First-principles data

WOBr adsorbed on W(110); rev-vdW-DF2; minimum W(ads)-W(surf) bond distance: 2.56 Å; d(Br_ads–W_surf), shortest: 2.76 Å; d(O_ads–W_surf), shortest: 1.99 Å; r(W–Br) within the adsorbate: 2.54 Å; r(W–O) within the adsorbate: 1.87 Å